LAK on r²SCAN geometries predicts that an In atom (bonded to 4 O; to 5 O without the defect; 3.31 Å from the defect) at an O vacancy with one H 2.7 Å away (charge -1; as H on metal; the missing O was bonded to 2 In and 1 Zn; the metals nearest to the vacant site are Zn at 1.7 Å, In at 1.7 Å, In at 2.3 Å, Zn at 3.2 Å and In at 3.3 Å) in amorphous InGaZnO4 of low density (5.53 g/cm³) (remark: such values missed their lab check, which had only other elements; a learned potential made the glass; metals trap two of the electrons, and in HSE06 such forms are almost never as stable as charge +1; the sign means little, as η is near 1) has a ¹¹⁵In C_Q of -232 MHz.

r²SCAN on HSE06 geometries gives a substitutional vanadium impurity at the titanium site in anatase TiO<sub>2</sub> (charge -1, spin 1, about C2v symmetry, nucleus: V with 6 O at 1.93 to 2.07 Å, part of the defect and with the most spin) (remark: transition-metal guests' couplings missed their lab check; the orbital term is left out, and may be large) a ⁵¹V isotropic HFCC of -99.2 MHz and an A<sub>dip</sub>(⁵¹V) (A<sub>∥</sub> = A<sub>iso</sub> + 2A_dip) of 46.1 MHz.

RPBE on rescaled rev-vdW-DF2 geometries gives a subsurface O interstitial at the Ir(211) stepped surface (1.4 O atoms/nm², most stable site up to 2.15 Å deep) (remark: the same calculation in rev-vdW-DF2 missed its lab check on pure metals) an absorption energy (O referenced to gas-phase H<sub>2</sub>O − H<sub>2</sub>, negative = exothermic) of 4.11 eV and an energy referenced to oxygen adsorbed on the surface of 4.05 eV.

r²SCAN+rVV10 gives an O atom (bonded to C and Ti, and to Hf of the surface; one of 2 alike) of intact adsorbed Ti(OiPr)4 on hydroxylated monoclinic HfO2(-111), with 2.3 terminal OH and 2.3 bridging OH per nm² (coverage 0.57 per nm²) an internuclear distance of the oxygen-carbon bond of 1.44 Å, an internuclear distance of the oxygen-titanium bond of 2.00 Å, a bond length between adsorbate O and surface Hf of 2.19 Å and a height relative to the topmost heavy atom of the surface before adsorption of 0.4 Å.

r²SCAN predicts that yttrium diffusing by the vacancy mechanism in Cu [Fm-3m] (on Cu's site, paired with a vacancy of Cu) has a net atomic charge of Y from Bader analysis, lowest-energy state of 1.62 e, an Y magnetic moment in the lowest-energy configuration of 0 μ_B, a defect relaxation volume in the ground state of 11.3 Å3 and a shortest Y-Cu distance in the lowest-energy state of 2.57 Å.

r²SCAN with a full core hole predicts that an O atom (of a hydroxyl; neighbours Ga at 2.07 Å (which has 5 O), In at 2.24 Å (6 O), In at 2.26 Å (6 O); H at 0.978 Å; 0.98 Å from the defect) at interstitial H (charge +1; as a hydroxyl; nearest metals In at 2.4 Å, Ga at 2.5 Å, In at 2.6 Å, Ga at 3.0 Å and Ga at 3.4 Å) in amorphous In-Ga-O with In:Ga = 1:5 (1 eV broadening, energy scale calibrated to ZnO's measured peak) (remark: not checked against measurements; a learned potential made the glass) has an O K-edge XANES peak height (absolute cross section, peak 1 of 3) of 1.49 Mb, a σ<sub>abs</sub> at O K-edge peak 2 of 3 of 0.84 Mb and a σ<sub>peak</sub> (O K-edge XAS, peak 3 of 3) of 0.79 Mb.

GGA-PBEsol predicts that the [-12-10] step (for a miscut toward (0001)) on the (10-11) surface of Co [P6<sub>3</sub>/mmc] (unreconstructed, terrace ending in a close pair of planes, one layer high, from the vicinal (10-12) surface with terraces 5.5 Å wide, second lowest-energy edge termination in PBEsol, whose least coordinated atom is Co with 7 neighbours) (remark: the same calculation in r2SCAN+rVV10 missed its lab check; depends on the convention for the terraces' area, here their perpendicular projection) has a step formation energy E<sub>step</sub> per unit cell along the step of 294 meV and a ledge energy per unit length of 119.9 meV/Å.

r²SCAN+rVV10 gives W(CO)<sub>6</sub> adsorbed on the clean GaN(10-10) surface (coverage 1.01 per nm², intact) (remark: not checked against measurements; at best metastable, as a reacted form is lower in r2SCAN+rVV10) an E<sub>ads</sub> (negative for stable adsorption) of -2.23 eV.

r²SCAN ΔSCF on r²SCAN+rVV10 geometries gives a surface Al atom (bonded to 3 O, and to N of the adsorbate; 0.4 Å above the adsorbate-free surface's top heavy atom) beside intact adsorbed NH on clean α-Al<sub>2</sub>O<sub>3</sub>(0001) (coverage 0.73 per nm²) (remark: its calibration, in a metal, may not carry over) an Al 2p3/2 core-level binding energy (CLBE, from the surface's pre-adsorption vacuum level, aligned to one measured peak) of 78.65 eV.

PBEsol ΔSCF on r²SCAN+rVV10 geometries predicts that a Si atom (in Cl4H3N2Si2; bonded to 3 Cl and Si) of the adsorbed product of the step N-Si(SiCl3)Cl2* + N2H4 → N-Si(SiCl3)Cl(NHNH2)* + HCl (earlier: Si2Cl6 binds at N-H and loses Cl as HCl; SiCl3 = trichlorosilyl) on β-Si3N4(0001) with 6.0 NH2 and 6.0 NH per nm² (coverage 0.67 per nm²) (remark: not checked against measurements; the product may have lower forms) has a chemical shift ΔE<sub>b</sub> of the silicon 2p3/2 binding energy relative to silicon bonded to 3 chlorine atoms and to silicon in Si<sub>2</sub>Cl<sub>6</sub> vapour of -1.95 eV.

RPBE on r²SCAN geometries gives gold diffusing by the vacancy mechanism in ZrB<sub>2</sub> [P6/mmm] (on Zr's site, paired with a vacancy of Zr, rich limits set by the pure elements or spontaneous vacancies, ignoring other compounds) (remark: the same calculation in r2SCAN missed its lab check; may not be converged with the cell's size; diffusion in real samples may be far faster) a Zr-rich activation energy for diffusion via equilibrium vacancies of 9.08 eV and a B-rich activation energy for diffusion via equilibrium vacancies of 6.09 eV.

DD-PBE0 on HSE06 geometries predicts that a Ta<sub>i</sub> center in GaAs (charge +1, spin 1, about C3v symmetry, nucleus: As with 4 Ga at 2.45 to 2.59 Å and 1 Ta at 2.89 Å, 2.89 Å from the atom with the most spin, mean of 3 alike) has a C<sub>Q</sub>(⁷⁵As) of 44.7 MHz and a Voronoi spin population of the atom of 0.043 electrons.

r²SCAN gives an O atom (bonded to 2 Ga and 1 Zn; 3.61 Å from the defect) at an O vacancy with one H 2.4 Å away (charge -1; as H on metal; the missing O was bonded to 1 Ga and 2 Zn; the metals nearest to the vacant site are Ga at 1.4 Å, Zn at 1.6 Å, Zn at 1.7 Å, Ga at 3.3 Å and Ga at 3.4 Å) in amorphous Ga-Zn-O with Ga:Zn = 1:1 (remark: such values missed their lab check; a learned potential made the glass; metals trap two of the electrons) a ¹⁷O QCC (C_Q) of 5.36 MHz and an EFG tensor asymmetry of 0.39.

HSE06-D3(BJ) on r²SCAN+rVV10 geometries gives one Se atom on free-standing graphene with a six-atom hole (one ring) whose 6 rim atoms are replaced by O (remark: r2SCAN+rVV10 missed the one such barrier measured; the atom probably desorbs more easily than it passes; assumes that the spin changes freely; partly strain, at r2SCAN+rVV10's lattice constant) an E<sub>a</sub> for sheet penetration from the landing site of 1.34 eV.

r²SCAN with HSE06 band edges gives an Al<sub>Zn</sub> center in ordered Mg<sub>0.5</sub>Zn<sub>0.5</sub>O [Pmc2<sub>1</sub>] (an ordered alloy) (remark: a further charge may be stable; this method missed its lab check) a most positive stable charge of 1 e and a lowest value of q among the stable charge states of 0.00 e.

transition-state theory on rev-vdW-DF2//r²SCAN+rVV10 predicts that the etch step (*C)3Si• + HCl(g) → (*C)3SiCl + H(g) (the dangling bond taking Cl from HCl) on 4H-SiC(0001) with a monolayer of H (one on each outermost Si atom) (0.98 nm² cell) (remark: r2SCAN+rVV10 missed its lab check on barriers; on the hexagonally stacked one of this polytype's two terraces; semilocal DFT tends to lower or remove radicals' barriers) has a log10 of the reaction rate per free site in s⁻¹ from the gas phase at 1 Torr and 25 °C of 1.5, a log10 of the reaction rate per free site in s⁻¹ from the gas phase at 1 Torr and 250 °C of 2.3, a log10 of the reaction rate per free site in s⁻¹ from the gas phase at 1 Torr and 600 °C of 2.9 and a base-10 logarithm of the first-order rate constant in s⁻¹ for reaction of the adsorbed reactant at 25 °C of 8.0.

ωB97M-V/SMD//B3LYP-D4 gives the aqueous cleavage of the Zr-O bond of ZrF3-OZr(OH)3 (a cluster model of ZrO2) by OH⁻ (3 further explicit waters, etchant at 1 mol/L, hydrolysis) (remark: this method missed its lab check; the metal has fewer neighbors than in many solids, so may react far more easily than its film; the metal may hold too few waters; ωB97M-V's barriers on metals are below measured ones; forms with a further bridge, which can be much lower, were left out) a largest free energy barrier at 25 °C measured from the reactants or any preceding minimum of 61.7 kJ/mol and a log10(k<sub>Eyring</sub>/s⁻¹) per bond at 25 °C with 1 mol/L etchant of 2.0.

PW6B95-D3(BJ)//ωB97X-D3(BJ) predicts that the gas-phase insertion pathway from VOCl<sub>3</sub> + SiF<sub>2</sub> to VO(SiClF<sub>2</sub>)Cl<sub>2</sub> (remark: the same calculation in ωB97M-V missed its lab check on activation energies) has a ΔH‡ (298 K, singlet path, vs. separated reactants) of 3.6 kJ/mol.

HSE predicts that the (C<sub>O</sub>–V<sub>O</sub>) defect complex in beta-Ga<sub>2</sub>O<sub>3</sub> (on the O site with 4 Ga neighbours at a mean 2.01 Å and the O site with 3 Ga neighbours at a mean 1.87 Å, net spin 0 μB at charge +2 and 1 μB at charge +1, in a metastable form at charge +1) (remark: one charge is never the lowest (negative U); one vibration describes it poorly; the host also self-traps holes; such values missed their lab check) has an emission linewidth at 0 K for hole capture by the +1 charge state of 0.46 eV.

HSE06 on r²SCAN geometries predicts that an O atom (bonded to 2 In and 2 Zn at 2.00 to 2.17 Å) in amorphous In-Zn oxide (In:Zn = 1:1) (defect-free, quenched sample 7) (remark: such values missed their lab check; a learned potential made the glass) has a ¹⁷O QCC (C_Q) of -2.67 MHz.

HSE06 on r²SCAN geometries gives an In atom (bonded to 6 O; to 5 O without the defect; 3.57 Å from the defect) at interstitial H (charge -1; as H on metal; nearest metals In at 1.9 Å, In at 2.0 Å, Zn at 2.3 Å, Zn at 2.8 Å and In at 3.2 Å) in a-In–Ga–Zn–O with cation ratio In:Ga:Zn = 3:1:2 (remark: such values missed their lab check, which had only other elements; a learned potential made the glass; usually not the lowest form at this charge) a ¹¹⁵In C_Q of -378 MHz.

HSE gives Si on Pb's site in PbZrO3 [Pbam] (on the 4g site with 4 O neighbours at a mean 2.50 Å) (remark: a lower state may be missing) a most positive stable charge of 2 e.

r²SCAN predicts that a P<sub>Al</sub> center in AlN (net spin 1 μB at charge +1 and 0 μB at charge 0, in a metastable form at charge +1) (remark: one charge is never the lowest (negative U); this method missed its lab check) has a trap level E<sub>t</sub> − E<sub>v</sub> (+/0) of 2.69 eV and a donor ionization energy (+/0) of 2.21 eV.

rev-vdW-DF2 on r²SCAN+rVV10 geometries predicts that the reaction B-C + HBr → B-Br + H-C of one molecule with one B-C bond in amorphous SiBCN (hydrogen content 8 at.%, cell composition Si<sub>28</sub>B<sub>24</sub>N<sub>54</sub>C<sub>8</sub>H<sub>10</sub>) (at one 1.63 Å bond picked for a low transition state, with the attacked B bonded to 2 N and 1 C, and the leaving C to 3 B and 1 Si at angles of 99°, 117° and 120° to the bond) (remark: the same calculation in r2SCAN+rVV10 missed its lab check on reaction energies; the glass is a bond-switching model; this glass's gap and easiest reactions may be those of defects; the molecule splits at another bond first) has a reaction energy ΔE referenced to the isolated molecule and the bare glass, negative if favorable of 1.03 eV.